Simulation summary

DFT (LDA) run on tetragonal Mg14YSc in P4/mmm, neutral H at an interstitial site, supercell size: 64 atoms, reference: pure elements (remark: doubtful: it includes the strain energy of another functional's geometry) finished: energy of formation = -0.22 eV
DFT-HSE06 run on cubic Cs2NpBr6 in Fm-3m, S incorporated on the Br sublattice, 1 of 24 replaced (remark: not the ground state) finished: total spin magnetic moment of the cell = 11 μ_B, maximum site-projected spin moment = 3.198 μ_B
DFT-r2SCAN run on SrMgAg in P4/nmm finished: unit-cell parameter a = 4.584 Å, lattice constant c = 8.141 Å, volumetric mass density = 4.268 g/cm3, nearest-neighbor distance averaged over all atoms = 3.056 Å, minimum interatomic distance = 2.878 Å
DFT-HSE06 run on Cs3K2AuAs2 in R-3m finished: electron effective mass m* = 0.22 m_e
DFT-r2SCAN run on HfO2 in P42/nmc, V substituting for Hf, 6.25% V finished: total spin magnetic moment of the cell = 1 μ_B, maximum site-projected spin moment = 0.818 μ_B
MACE-MPA-0 (machine-learned potential) run on rhombohedral Bi2LaAlO6 in R3 finished: ω_max(Γ) of the simulation cell = 599.0 cm⁻¹, ΔH_mix relative to BiAlO3 (R3c) and BiLaO3 (R3c) = 89.93 meV per atom
DFT-PBEsol run on BaAl2S2Se2 in Cccm finished: Debye temperature from elastic wave velocities = 252.8 K
PET-OMat-S (machine-learned potential) run on orthorhombic Nb6AlGaC2 in Amm2 finished: incompressibility = 177 GPa
DFT-PBEsol run on tetragonal CrSi in P4/nmm, neutral Si vacancy, supercell size: 32 atoms, chemical potential limit: Cr-rich finished: energy of formation = 1.79 eV
mBEEF run on pyrite-type RuO2, Se incorporated on the Ru sublattice, 25% Se-doped finished: density of states within about 0.4 eV of the Fermi energy = 0.551 states/eV per atom
DFT-r2SCAN run on Ru6IrAg in P4/mmm, neutral Ir-on-Ag antisite, 32-atom cell finished: density of states within about 0.4 eV of the Fermi energy = 1.080 states/eV per atom
DFT-HSE06 run on VMo4 in C2/m, (010) surface, 6.6 Å film (remark: doubtful: it includes the strain energy of another functional's geometry) finished: surface energy per unit area = 3.41 J/m^2